Simulation summary

Calculations on Zn2NF in Pna21 with r²SCAN yield an electron density of states mass of 0.37 m_e, an effective density of conduction states at 300 K of 5.7e+18 per cm³, a distance to the next conduction band of 2.21 eV, a hole mass of 4.0 m_e, a hole density of states mass of 6.8 m_e and an effective density of valence states at 300 K of 4.5e+20 per cm³.
Calculations on LiCuMnCl6 in P42nm with r²SCAN+U yield an electron density of states mass of 4.9 m_e, an effective density of conduction states at 300 K of 2.7e+20 per cm³, a distance to the next conduction band of its spin of 0.20 eV, a hole mass of 2.3 m_e, a hole density of states mass of 5.7 m_e and an effective density of valence states at 300 K of 3.4e+20 per cm³.
Calculations on BaLaF5 in C2/c with r²SCAN yield an electron density of states mass of 34 m_e, an effective density of conduction states at 300 K of 4.9e+21 per cm³, a distance to the next conduction band of 0.00 eV, a hole mass of 5.2 m_e, a hole density of states mass of 5.3 m_e and an effective density of valence states at 300 K of 3e+20 per cm³.
With r²SCAN+rVV10, we obtain for CdS in P63mc an electron density of states mass of 0.16 m_e, an effective density of conduction states at 300 K of 1.6e+18 per cm³, a distance to the next conduction band of 1.37 eV, a hole mass of 1.2 m_e, a hole density of states mass of 2.0 m_e and an effective density of valence states at 300 K of 7.1e+19 per cm³. In experiments on CdS (phase not stated), the hole mass is 0.8 m_e (weighted average).